Simulation summary

glassy Ga2O3, Ga atom (bonded to 4 O; 3.95 Å from the defect) at interstitial H (charge -1; as a hydroxyl; nearest metals Ga at 2.4 Å, Ga at 2.4 Å, Ga at 2.5 Å, Ga at 3.0 Å and Ga at 3.2 Å) by LAK on r²SCAN geometries (remark: such values missed their lab check; a learned potential made the glass; metals trap two of the electrons) => ⁷¹Ga quadrupolar coupling constant C_Q 20.5 MHz
amorphous In-Ga-Zn oxide (In:Ga:Zn = 3:1:1), Ga atom (bonded to 5 O at 1.85 to 2.23 Å), defect-free, quenched sample 7 by r2SCAN (remark: such values missed their lab check; a learned potential made the glass) => ⁷¹Ga quadrupolar coupling constant C_Q 13.5 MHz, quadrupolar asymmetry parameter ηQ 0.51
a-InGaO (In:Ga = 1:5), Ga atom (bonded to 5 O; 2.52 Å from the defect) at interstitial H (charge +1; as a hydroxyl; nearest metals Ga at 2.4 Å, Ga at 2.5 Å, Ga at 2.9 Å, In at 3.0 Å and Ga at 3.1 Å) by HSE06 on r²SCAN geometries (remark: such values missed their lab check; a learned potential made the glass; includes a lasting rearrangement of the glass) => ⁷¹Ga quadrupolar coupling constant C_Q 23.0 MHz
a-GaZnO (Ga:Zn = 5:1), Ga atom (bonded to 4 O; to 5 O without the defect; 2.32 Å from the defect) at an O vacancy (charge +2; the missing O was bonded to 3 Ga; nearest metals Ga at 2.3 Å, Ga at 2.3 Å, Ga at 2.9 Å, Ga at 3.0 Å and Zn at 3.3 Å) by HSE06 on r²SCAN geometries (remark: such values missed their lab check; a learned potential made the glass; includes a lasting rearrangement of the glass) => ⁷¹Ga quadrupolar coupling constant C_Q -24.5 MHz
amorphous 2:3:1 indium-gallium-zinc oxide, Ga atom (bonded to 5 O at 1.83 to 2.22 Å), quenched, defect-free, sample ID 3 by HSE06 on r²SCAN geometries (remark: such values missed their lab check; a learned potential made the glass) => ⁷¹Ga quadrupolar coupling constant C_Q -19.3 MHz
amorphous Ga-Zn oxide (Ga:Zn = 2:1), Ga atom (with a share of the trapped electrons; neighbours O at 1.86, 1.87 and 1.92 Å; nearest metal Ga at 2.43 Å; 2.77 Å from the defect) at an O vacancy (charge 0; the missing O was bonded to 3 Ga; nearest metals Ga at 1.4 Å, Ga at 2.2 Å, Ga at 2.8 Å, Zn at 3.3 Å and Ga at 3.3 Å) by r2SCAN (remark: such values missed their lab check; a learned potential made the glass) => ⁷¹Ga quadrupolar coupling constant C_Q -20.7 MHz, quadrupolar asymmetry parameter ηQ 0.73
a-InGaO (In:Ga = 1:2), Ga atom (bonded to 4 O; 2.87 Å from the defect) at an O vacancy holding one H (charge -1; as H on metal; the missing O was bonded to 3 Ga; nearest metals Ga at 1.6 Å, In at 2.2 Å, Ga at 2.3 Å, Ga at 2.9 Å and Ga at 3.4 Å) by r2SCAN (remark: such values missed their lab check; a learned potential made the glass; metals trap two of the electrons, and in HSE06 such forms are almost never as stable as charge +1; the sign means little, as η is near 1) => ⁷¹Ga quadrupolar coupling constant C_Q -14.8 MHz, quadrupolar asymmetry parameter ηQ 0.99
InGaZnO4 (amorphous, quench rate = 3 K/ps), Ga atom (bonded to 4 O at 1.82 to 1.86 Å) (the 2nd highest in coupling of 3 such), quenched, defect-free, sample ID 6 by r2SCAN (remark: such values missed their lab check; a learned potential made the glass; the sign means little, as η is near 1) => ⁷¹Ga quadrupolar coupling constant C_Q -8.2 MHz, quadrupolar asymmetry parameter ηQ 0.98
amorphous 1:4:1 indium-gallium-zinc oxide, Ga atom (bonded to 4 O; 2.57 Å from the defect) at interstitial H (charge +1; as a hydroxyl; nearest metals Ga at 2.4 Å, Ga at 2.6 Å, In at 2.6 Å, Zn at 2.8 Å and In at 3.3 Å) by LAK on r²SCAN geometries (remark: such values missed their lab check; a learned potential made the glass; includes a lasting rearrangement of the glass) => ⁷¹Ga quadrupolar coupling constant C_Q -13.1 MHz
amorphous 2:1:1 indium-gallium-zinc oxide, Ga atom (bonded to 5 O; 3.97 Å from the defect) at an O vacancy with one H 3.4 Å away (charge -1; as H on metal; the missing O was bonded to 3 In and 1 Zn; the metals nearest to the vacant site are Ga at 1.6 Å, In at 1.7 Å, In at 2.4 Å, Zn at 3.0 Å and In at 3.6 Å) by LAK on r²SCAN geometries (remark: such values missed their lab check; a learned potential made the glass; metals trap two of the electrons, and in HSE06 such forms are almost never as stable as charge +1; the sign means little, as η is near 1) => ⁷¹Ga quadrupolar coupling constant C_Q -9.5 MHz
a-InGaO (In:Ga = 2:1), Ga atom (bonded to 4 O at 1.85 to 1.91 Å), quenched, defect-free, sample ID 5 by HSE06 on r²SCAN geometries (remark: such values missed their lab check; a learned potential made the glass) => ⁷¹Ga quadrupolar coupling constant C_Q -17.2 MHz
amorphous 1:2:1 indium-gallium-zinc oxide, Ga atom (bonded to 4 O; 3.52 Å from the defect) at an O vacancy (charge +2; the missing O was bonded to 1 In, 1 Ga and 2 Zn; nearest metals Ga at 2.5 Å, In at 2.6 Å, Zn at 2.6 Å, Zn at 3.4 Å and Ga at 3.5 Å) by LAK on r²SCAN geometries (remark: such values missed their lab check; a learned potential made the glass) => ⁷¹Ga quadrupolar coupling constant C_Q -21.7 MHz